Simulation summary

## O6SnSr2Zr (Amm2, #38), 4 GPa
HSE06@PBE results
computed lowest direct band-gap energy E_dir: 4.688 eV

## wurtzite magnesium selenide (P63mc, #186), [0001], [11-20] shear strain component = +1.8%
SevenNet-0 (machine-learned potential) results
E(ε) − E(0): 0.477 meV atom⁻¹
τ: 0.307 GPa

## CoCuNb2 (P4/mmm, #123), ε = -3% along [110], all other strain components zero
DFT (PBE) results
electronic density of states near the Fermi level (within about 0.4 eV): 0.931 states/eV per atom
largest atomic spin magnetic moment: 0.555 μ_B
E(ε) − E(0): 8.715 meV atom⁻¹
uniaxial stress (tension positive): -6.185 GPa

## FeNiZnPb (P4mm)
PET-OMat-S (machine-learned potential) results
remark: without LO-TO splitting
highest optical phonon frequency at Γ: 200 cm⁻¹

## AsGe2SbTe5 (P3m1, #156)
SevenNet-0 (machine-learned potential) results
remark: doubtful: it includes the strain energy of another functional's geometry
formation energy per atom: -0.11 eV per atom

## S5TaV (Amm2, #38)
DFT (PBEsol) results
electronic density of states near the Fermi level (within about 0.2 eV): 0.549 states/eV per atom
spin polarisation near the Fermi level: 32.45 %
largest atomic spin magnetic moment: 0.765 μ_B

## MoSe2Te2W (P3m1, #156), (0001) plane strained biaxially by +0.75%
rVV10 results
remark: doubtful
lattice constant c: 27.32 Å

## AlI3, sheet, +1% biaxial strain in its plane
HSE06 hybrid DFT results
electron affinity χ: 3.52 eV

## Sc4InGaN6 (Pm)
DFT (PBEsol) results
lattice constant a: 5.451 Å
cell parameter along the b axis: 3.168 Å
lattice constant c: 7.731 Å
density: 5.579 g/cm³
mean nearest-neighbour distance: 2.197 Å
β angle of the conventional unit cell: 90.96 degrees

## GaInO6Zn3 (R3m, #160), +1% [0001] uniaxial strain
DFT-LDA results
hole conductivity effective mass (directional harmonic mean): 0.822 m_0

## FePtNi2 (Pmmm)
DFT-LDA results
remark: doubtful: it includes the strain energy of another functional's geometry
formation energy per atom: -0.05 eV per atom

## vanadium diselenide, free-standing 2D crystal
DFT (PBE) results
spin polarisation near the Fermi level: -10.08 %
mean 2D Young's modulus: 67.20 N/m

## InPd2Sn (P4/mmm, #123)
DFT (PBE) results
average electron speed at the Fermi level: 8.402 10⁵ m/s

## GeTa (F-43m, #216)
AM05 results
remark: without LO-TO splitting
highest optical phonon frequency at Γ: 241 cm⁻¹

## Ni5Pd (R32, #155), ferromagnetic
DFT (PBE) results
total magnetic moment per atom: 0.60 μB/atom

## As2CoMnSb2 (Pm, #6)
r2SCAN meta-GGA results
computed E_g: 0.00 eV

## BaCdN2C2S2Cl2 (Pm)
SevenNet-l3i5 (machine-learned potential) results
min. optical phonon freq. at Γ (imag. as negative): 15.32 cm⁻¹

## Si8Ti7Zr (Pmmm, #47)
PET-OMAD-S (machine-learned potential) results
formation energy per atom: -0.61 eV per atom

## BaO2STi (Pm, #6)
HSE06 hybrid DFT results
computed E_g: 2.79 eV

## CaCH2O3Cl (C2/m, #12), (001) plane strained biaxially by +1%
r2SCAN meta-GGA results
maximum distance from C to its first-shell neighbors: 1.262 Å
strain along the (001) plane normal: -0.703 %

## 2H-SSeW (P63mc, #186), +2% biaxial strain parallel to (0001), zero out-of-plane strain
rev-vdW-DF2 results
E(ε) − E(0): 11.69 meV atom⁻¹
average in-plane stress (σ_xx + σ_yy)/2 (tensile > 0): 4.819 GPa

## CaGa3H3Si3Sr2 (R3, #146)
DFT (PBEsol) results
Voigt–Reuss–Hill shear modulus: 45.06 GPa
polycrystalline Young's modulus (Hill): 106.9 GPa
elastic modulus C11: 156.9 GPa
elastic modulus C12: 39.80 GPa
elastic modulus C13: 24.43 GPa

## PbTe2Zn (P3m1, #156)
DFT (PBEsol) results
cell volume per atom: 35.0 Å^3/atom

## magnesium arsenide (Pn-3m, #224), +2.4% biaxial strain parallel to (001), zero out-of-plane strain
r2SCAN meta-GGA results
E(ε) − E(0): 10.70 meV atom⁻¹
average in-plane stress (σ_xx + σ_yy)/2 (tensile > 0): 2.899 GPa

## ZrGeO4 (I41/a)
GW (G₀W₀@PBE) results
computed E_g: 5.79 eV

## IMgPZn, free-standing 2D crystal, uniaxial strain of +2% in the sheet plane, transverse to the shortest primitive vector
DFT-LDA results
remark: doubtful
IP: 3.34 eV

## yttrium orthoaluminate (R-3c, #167), +2.25% biaxial strain parallel to (0001), zero out-of-plane strain
DFT (PBEsol) results
mean nearest-neighbour distance: 1.989 Å
shortest Al nearest-neighbour distance: 1.922 Å
maximum distance from Al to its first-shell neighbors: 1.922 Å

## Co3Fe4Pd (Im-3m, #229)
DFT-LDA results
spin polarisation near the Fermi level: -60.20 %
largest atomic spin magnetic moment: 2.639 μ_B

## NiCo2O4 (Fd-3m)
MS2 results
remark: doubtful: it includes the strain energy of another functional's geometry
formation energy per atom: -1.41 eV per atom

## Cd2SeTe (P3m1)
r2SCAN meta-GGA results
cell volume per atom: 32.0 Å^3/atom

## NNbTa (P4/nmm, #129)
SevenNet-0 (machine-learned potential) results
Voigt–Reuss–Hill shear modulus: 46.56 GPa
polycrystalline Young's modulus (Hill): 127.9 GPa
elastic modulus C11: 318.5 GPa
elastic modulus C12: 223.6 GPa
elastic modulus C13: 159.6 GPa
elastic modulus C33: 136.5 GPa

## CNNbV (P-6m2, #187)
DFT (PBEsol) results
density: 6.196 g/cm³
mean nearest-neighbour distance: 2.034 Å
lattice constant a: 3.523 Å
lattice constant c: 4.236 Å
⟨d_NN⟩ (V site, 5-fold coordination): 2.068 Å